First-principles data

PBE predicts that a neutral oxygen-site vacancy in rutile VO2 (calculated in a cell of 24 atoms) has an average DOS within approximately ±0.4 eV of the Fermi level of 0.513 states/eV per atom, a spin polarization near E_F of 63.70 %, a total magnetic moment per cell of 8.803 μ_B and a largest on-site spin moment of 1.335 μ_B.